Simulation summary

formula  symmetry  system  functional  remark  result
Ta3NbS7Se  P3m1  I_Se defect, 1-in-4 replacement  optB88-vdW  doubtful: it includes the strain energy of another functional's geometry  substitution energy -0.08 eV
TlGaSeTe  R3m  2D form, 3-layer stack  SCAN  doubtful  electron work function 3.91 eV
CoNiSi4  P4/mmm  neutral V_Ni defect, 24-atom cell, μ_i = μ_i(pure element)  PET-OMat-S (machine-learned potential)  -  defect formation energy 2.67 eV
In3Ga3Al2As8  P3m1  Si substituting for Ga (site 2 of 3), 1 in 9  DFT (PBE)  -  a 4.180 Å; lattice parameter c 27.37 Å; average bond length at the dopant site (4 nearest neighbors) 2.475 Å; ΔV_atom/V_atom 0.029 %